First-principles data

* hydroxylated α-cristobalite SiO2(101) (single silanols, 4.9 OH/nm²), band of the O-H stretch of weakly hydrogen-bonded OH bonded to Si (2 modes per cell) at the reacting site before the step O-H* + SiMe2(NMe2)2 → O-SiMe(NMe2)2* + CH4, 1.6 nm² cell: r2SCAN+rVV10 (remark: such values missed their lab check in r2SCAN+rVV10; rough for a hydrogen-bonded group) anharmonic wavenumber (Morse estimate) 3499 cm-1
* amorphous Si3N4 at surface coverages of 4.3 nm⁻² for NH2 and 4.3 nm⁻² for NH, band of the antisymmetric N-H stretch of hydrogen-bonded NH2 bonded to Si (one mode per cell), 1.2 nm² cell: r2SCAN+rVV10 (remark: such values missed their lab check in r2SCAN+rVV10; one small patch, and a learned potential made the glass; rough for a hydrogen-bonded group) anharmonic wavenumber (Morse estimate) 3485 cm-1
* AlN(10-10), with one NH2 on each top Al and one H on each top N, band of the antisymmetric N-H stretch of weakly hydrogen-bonded NH2 bonded to Al (6 modes per cell), 0.9 nm² cell: r2SCAN+rVV10 (remark: rough for a hydrogen-bonded group) anharmonic wavenumber (Morse estimate) 3393 cm-1